Simulation summary

F on O's site next to interstitial H in alpha-quartz SiO2 (space group P3221) (in its lowest form at each charge) was studied in DFT-HSE06 (remark: the pair may not be bound; energies and stresses disagree on it; not checked against measurements), where its relaxation volume of the defect with charge -2, electron chemical potential at the VBM equals 15.4 Å^3 and its relaxation volume of the defect with charge -2, electron chemical potential at the CBM equals -18.2 Å^3.